First-principles data

Q: What does DFT-PBEsol give for BaAuGa₂ (space group Cmcm)?
A: The elastic Debye temperature is 189.1 K.

Task: estimate the DFT-PBEsol result for Ti₂CoGa (space group P4/mmm).
Answer: bulk modulus 151 GPa

Q: What does rev-vdW-DF2 give for a two-dimensional crystal of ZrSnTe₄ (space group Cmc2₁) (number of layers: 2)?
A: The hole mass (harmonic mean over directions) is 0.412 m_e.

Task: estimate the TASK result for CdHg2Zn2S5 (space group R3m).
Answer: calculated smallest direct gap 1.348 eV

Q: What does DFT-r2SCAN give for Fe₂PtPdSi₂ (space group P4mm)?
A: The density of states within about 0.4 eV of the Fermi level is 0.516 states/eV per atom, the spin polarisation near the Fermi level is -63.28 % and the largest spin moment on one atom is 2.234 μB.

Task: estimate the r2SCAN+SOC result for a neutral B interstitial in MgPt5Ga (space group P4/mmm) (28-atom cell, from the pure elements).
Answer: formation energy -0.65 eV

Q: What does r2SCAN+D3(BJ) give for a sheet of PtS2 (space group P63mc) (2 layers)?
A: The share of 589 nm light that the free film absorbs is 14.90 % and the share of 193 nm light that the free film absorbs is 7.306 %.

Q: What does optPBE-vdW give for S substituting for Se (site 1 of 3) in monoclinic As2Se3 (space group P21/c) (1 in 24)?
A: The substitution energy is -0.24 eV.

Q: What does TASK give for Ba_Cs in Cs₂MoF₆ (space group P3̄m1) (1/6 substitution)?
A: The net spin moment of the cell is 7.009 μB.

Task: estimate the WC result for the (010) Au₂Cu surface (space group Pnma) (8.0 Å slab).
Answer: work function 4.76 eV

Q: What does DFT-r2SCAN give for the (100) MgLaAgSi₂ surface (space group I4̄m2) (8.5 Å slab)?
A: The surface energy is 1.28 J/m2.

Task: estimate the DFT-HSE06 result for Ru₂Cu₃Al₅ (space group C2/m).
Answer: calculated band gap 0.00 eV

Task: estimate the HISS result for the (110) surface of YSc4Pd5 (space group P4/mmm) (4.7 Å film).
Answer: density of states within about 0.2 eV of the Fermi level 0.582 states/eV per atom

Q: What does DFT-r2SCAN give for Ba_Cs in Cs₂VCl₄Br₂ (space group I4/mmm) (1/8 substitution) (remark: doubtful: the reference from which the result counts may be unsound)?
A: The substitution energy is -3.59 eV.

Task: estimate the vdW-DF3-opt2 result for the (100) surface of CdO (space group I4/m) (9.0 Å film).
Answer: ionization potential 5.29 eV

Task: estimate the AM05 result for PtAuBi₂ (space group R3̄m).
Answer: density of states within about 0.4 eV of the Fermi level 0.421 states/eV per atom